NiGeO₃ in R-3, No. 148
functional: Meep, on r2SCAN with the gap of HSE06
wire grid polarizer contrast ratio at 193 nm: 6.9 dB
193 nm transmittance as a wire-grid polarizer: 64 %

Li₄CaZn₂ in Cmmm, No. 65
functional: Meep, on r2SCAN
wire grid polarizer contrast ratio at 193 nm: -0.5 dB
193 nm transmittance as a wire-grid polarizer: 12 %

La₃ZnO in Imma, No. 74
functional: Meep, on r2SCAN+rVV10
wire grid polarizer contrast ratio at 193 nm: 9.0 dB
193 nm transmittance as a wire-grid polarizer: 22 %

Mg₃Bi₂Te in C2/m, No. 12
functional: Meep, on r2SCAN+rVV10
wire grid polarizer contrast ratio at 193 nm: 12.7 dB
193 nm transmittance as a wire-grid polarizer: 29 %